Calculated properties

At the WC level, GaAlB₂N₄ (space group Cm) shows a hole effective mass m_h* harmonically averaged over directions of 0.808 m_0.
At the GGA-PBEsol level, BeHg₃S₄ (space group I4̄2m) shows a hole effective mass m_h* harmonically averaged over directions of 0.163 m_0, a Voigt–Reuss–Hill shear modulus of 23.04 GPa, a VRH Young's modulus of 62.12 GPa, an elastic stiffness constant C11 of 87.82 GPa and an elastic stiffness constant C12 of 58.90 GPa.
According to DFT-LDA, In₂GaSe₃ (space group C2/m) has a hole effective mass m_h* harmonically averaged over directions of 0.294 m_0 and an enthalpy of mixing ΔH_mix from the C2/m end members GaSe and InSe of 4.842 meV per atom.
According to r²SCAN, BeSnPAs (space group I2₁2₁2₁) has a hole effective mass m_h* harmonically averaged over directions of 0.204 m_0.